DFT results

We ran optB88-vdW//r2SCAN+rVV10 on the reaction Mo(PhEt)2 → Mo(PhEt)* + PhEt (Mo(PhEt)2 = bis(ethylbenzene)molybdenum) on amorphous TiO2 surface bearing 4.1 OH groups per nm² (supercell area of 1.46 nm²) (remark: not checked against measurements; one patch of a glass that a learned potential made) and found that its reaction energy between isolated reactants and isolated products is -0.41 eV.
When gaseous NO2 (name: nitrogen dioxide) is calculated with CCSD(T)//ωB97X-D3(BJ) (remark: not checked against measurements), the AIE is 9.53 eV, the vertical electron affinity EA_v is 1.30 eV and the vertical detachment energy of the anion is 2.80 eV.
When the solute Mo on the (111) surface of copper (Cu) [Fm-3m] (unreconstructed stepped (332) slab, type-B close-packed step edge with a triangular microfacet, terraces 11.7 Å across, 7.6 Å of step per Mo impurity, with Mo on an outermost-layer Cu site at the centre of the terrace taken as zero) is calculated with DFT-PBEsol (remark: not checked against measurements), the site energy of the solute embedded in the step edge in place of one copper atom is 0.44 eV, the site energy for substitution of a top-layer Cu atom at the foot of the step is -0.40 eV, the site energy of the solute adsorbed at the step, with a bulk reservoir for the extra copper atom is 1.14 eV and the site energy as a terrace adatom (extra Cu atom referenced to the bulk) is 2.06 eV.
When tetrakis(dimethylamido)hafnium adsorbed on a full inhibitor layer of aniline (bound by aniline + OH* → C6H6N* + H2O; 4.3 per nm²) on amorphous InGaZnO4 surface bearing 6.9 OH groups per nm² (supercell area 1.16 nm², p_gas = 10 Pa) is calculated with transition-state theory on HSE06-D3(BJ)//r2SCAN+rVV10 (remark: not checked against measurements; one patch of a glass that a learned potential made; the slab has a lower form; with estimated vibrations), the log10 of the equilibrium fractional coverage by the intact molecule at 250 °C, ignoring reactions is -7.8.
We ran rev-vdW-DF2 on HCl on Cl-precovered Ru(0001) (7.9 Cl/nm²) (A = 1.02 nm²) and found that its d(Cl–H) in the adsorbate is 1.30 Å.
When AsCdPd5 [P4/mmm] (relaxed using the r2SCAN functional) is calculated with r2SCAN + Boltzmann transport with a constant mean free path (remark: this method missed its lab check; a component's sign depends on the scattering that is assumed), the normal Hall coefficient at 295 K (low field along a, negative for n-type conduction) is 3.65 ×10⁻¹⁰ m³/C, the low-field ordinary Hall coeff. (295 K, B ∥ c, n-type negative) is 0.471 ×10⁻¹⁰ m³/C and the low-field ordinary Hall constant at 295 K, averaged over field directions (positive if hole-like) is 2.59 ×10⁻¹⁰ m³/C.
When the reaction AsH2C(CH3)3(g) → AsHC(CH3)3* + H* (dissociative adsorption) at two bonded surface atoms (bare Ge and bare Ge) on Ge(110) with H termination away from the reaction site (surface supercell of 1.36 nm²) is calculated with transition-state theory on HSE06-D3(BJ)//r2SCAN+rVV10 (remark: r2SCAN+rVV10 missed its lab check on barriers), the log10(k/s⁻¹) from the adsorbed state at 300 °C is 6.1, the log10(k/s⁻¹) from the adsorbed state at 400 °C is 7.1 and the log10(k/s⁻¹) from the adsorbed state at 500 °C is 7.9.
We ran rev-vdW-DF2 on SiCl3N(C(CH3)(NCH(CH3)2))(CH(CH3)2)* on Co/Si-terminated CoSi(100) (remark: a lower, chelated state may have been missed) and found that its adsorption-induced change in zero-point energy is -0.05 eV, its net Bader charge of the adsorbate is -0.03 e, its ΔWF on adsorption, 1.56 nm² per adsorbate is -0.69 eV and its ω_max of the adsorbate (harmonic) is 3066 cm^-1.
We ran HSE06 ΔSCF on r2SCAN+rVV10 geometries on a Hf atom (bonded to 4 N, and to 2 O of the surface) of intact adsorbed Hf(NMe2)4 on bare monoclinic HfO2(-111) (coverage 0.76 per nm²) (remark: not checked against measurements; less sure for a transition metal in a compound) and found that its change in hafnium 4f7/2 binding energy from Hf bound to 4 N in tetrakis(dimethylamino)hafnium gas is 0.37 eV.
When a Si atom (in C8H21N2Si; bonded to H and 2 N, and to Co of the surface) of reacted SiH2(NEt2)2 (split into C8H21N2Si (on Co and Si) and H (on Co)) on bare CoSi2(111), ending in a Si-Co-Si trilayer (coverage 0.91 per nm²) is calculated with r2SCAN ΔSCF on r2SCAN+rVV10 geometries (remark: its lab check passed, but had no case like this; other products may be lower), the Fermi-referenced Si 2p3/2 XPS binding energy calibrated to a single measured peak is 100.90 eV, the Si 2p3/2 CLS relative to the substrate component is 1.51 eV, the Si 2p3/2 BE shift from the substrate line (initial-state part only) is 0.83 eV and the final-state (screening) contribution to the Si 2p3/2 binding energy shift from the substrate line is 0.68 eV.
We ran optB88-vdW//rev-vdW-DF2 on the reaction Ir(acac)(CO)2* → Ir(CO)2* + acac* on Al/Ir-terminated IrAl(110) (acac: acetylacetonate) (remark: this method puts whole depositions too far uphill) and found that its ΔE_rxn (species adsorbed separately) is -0.51 eV.
We ran LAK on B3C2Nb4 [Cmcm] (DFT-r2SCAN optimised structure, c0 < a0 < b0) and found that its (ρ₀λ)_a, constant mean free path is 16.2 ×10⁻¹⁶ Ω m², its resistivity–mean free path product for transport along b, constant-λ approximation is 58.9 ×10⁻¹⁶ Ω m², its product of bulk resistivity and electron mean free path for current along c, with constant mean free path is 15.5 ×10⁻¹⁶ Ω m² and its resistivity × mean free path (constant MFP, based on direction-averaged conductivity) is 20.9 ×10⁻¹⁶ Ω m².
When a single adsorbed niobium atom on bare (0001)-oriented theta-TaN terminated by its tantalum plane is calculated with transition-state theory on r2SCAN+rVV10 with rev-vdW-DF2's prefactor (remark: this method missed its lab check on barriers; the program warned about an electronic state; the slab's magnetism may be an artefact; only a scale, as the barrier is under 3 kT), the surface-diffusion hop rate per path, lowest-barrier direction, 400 °C is 9.5e+10 s⁻¹.
When ZrO2 (polar orthorhombic, No. 29) doped with Ba and W on 6.25% and 6.25% of the cation sites respectively (unstressed, one Zr28Ba2W2O64 special quasi-random structure, single-domain, long axis labelled 1, positive 3 along the polarization relative to the fluorite parent phase) is calculated with r2SCAN+rVV10 (remark: functionals disagree widely), the electronic (clamped-ion) part of the piezoelectric coefficient e33 is 0.59 C m⁻² and the internal-strain part of the piezoelectric stress constant e33 is -4.16 C m⁻².
When CsCu4S3 [P4/mmm] (relaxed using the r2SCAN functional) is calculated with DFT-r2SCAN, the ballistic-limit conductance per cross-sectional area, current crossing the (001) plane is 0.0638 ×10¹⁵ S/m², the ballistic-limit conductance per cross-sectional area, current crossing the (100) plane is 0.306 ×10¹⁵ S/m², the ballistic-limit conductance per cross-sectional area, current crossing the (110) plane is 0.292 ×10¹⁵ S/m², the ballistic-limit conductance per cross-sectional area, current crossing the (101) plane is 0.287 ×10¹⁵ S/m² and the ballistic-limit conductance per cross-sectional area, current crossing the (111) plane is 0.282 ×10¹⁵ S/m².
We ran transition-state theory on rev-vdW-DF2//r2SCAN+rVV10 on the reaction MoOF4 → MoOF4* (between the inhibitors) at a full inhibitor layer of butanethiol (bound by BuSH → C4H9S* + ½ H2; 5.6 per nm²), less one molecule per cell, on bare TiN(100) (1.78 nm² cell, gas at 10 Pa) (remark: not checked against measurements; from a constrained structure, not a true saddle; the adsorbed precursor is ionized, so this holds only at about one per cell; the reference layer relaxed to a lower form; the top may be a constrained point on the way into the layer; with estimated vibrations) and found that its log10 k_fwd (k_fwd in s⁻¹, adsorbed reactant) at 400 °C is 7.6.